Q: What does HSE06 give for BiGaO4 [Cmmm, #65]?
A: The calculated Eg is 0.8 eV.

Q: What does r²SCAN give for Nb3Zn2N [P4132, #213]?
A: The calculated Eg is 0.0 eV.

Task: estimate the r²SCAN result for Cu3Si2 [R-3m, #166].
Answer: calculated Eg 0.0 eV

Q: What does DD-RSH-CAM give for wurtzite beryllium oxide?
A: The calculated Eg is 11.7 eV.
In the lab, it shows a band gap of 10.59 eV (ground-state structure, not zinc-blende).

Task: estimate the HSE06 result for NaPO3 [P-1].
Answer: calculated Eg 7.2 eV

Task: estimate the HSE06+D3 result for SbAsSe3 [Pnma, #62].
Answer: calculated Eg 0.9 eV

Task: estimate the r²SCANh result for RbLa20Ag3S32 [I-4, #82].
Answer: calculated Eg 2.6 eV

Q: What does G0W0 with spin-orbit coupling give for CsKSnS3 [C2/m]?
A: The calculated Eg is 4.3 eV.

Q: What does an optimally tuned hybrid with spin-orbit coupling give for ScSbS3 [P21/m, #11]?
A: The calculated Eg is 1.5 eV.

Q: What does HSE06 give for Ca3Ga2Si3O12 garnet?
A: The calculated Eg is 6.4 eV.

Q: What does r²SCAN give for CuAu2SbO4 [P1]?
A: The calculated Eg is 0.1 eV.

Q: What does HSE06 give for AgAlGeTe4 [I-4]?
A: The calculated Eg is 1.2 eV.

Q: What does HSE06 give for SiS2 (silicon disulfide) [P21/c, #14]?
A: The calculated Eg is 4.1 eV.

Task: estimate the r²SCAN result for Tm13In2 [C2/m] (remark: 4f levels left out).
Answer: calculated Eg 0.0 eV

Task: estimate the HSE06 result for Sr2TeF2 [I4/mmm].
Answer: calculated Eg 3.1 eV

Q: What does HSE06 give for LuY15Ag16Se32 [P1, #1]?
A: The calculated Eg is 2.1 eV.

Q: What does G0W0 with spin-orbit coupling give for InS (indium monosulfide) [I4/mmm, #139]?
A: The calculated Eg is 0.7 eV.
As measured, InS (β, orthorhombic, Pnnm) has a band gap of 2.07 eV (indirect).

Q: What does G0W0 with spin-orbit coupling give for SiTe (silicon monotelluride) [Cmc21, #36]?
A: The calculated Eg is 1.2 eV.
When SiTe (amorphous) is measured, the optical gap is 1.24 eV (mobility edge to mobility edge transition, pump-probe reflectivity).

Task: estimate the HSE06 result for CsNdCdTe3 [Cmcm, #63] (remark: 4f levels left out).
Answer: calculated Eg 2.1 eV

Q: What does HSE06 give for Ti7GeV16O56 [R-3]?
A: The calculated Eg is 3.5 eV.

Task: estimate the HSE06 result for NaTlO [C2/m, #12].
Answer: calculated Eg 1.3 eV

Q: What does r²SCAN give for CuPdS2 [P42/mmc, #131]?
A: The calculated Eg is 0.0 eV.

Q: What does r²SCAN give for Magnéli phase Ti6O11?
A: The calculated Eg is 0.0 eV.

Task: estimate the HSE06 result for InGa2P3 [Cc, #9].
Answer: calculated Eg 2.2 eV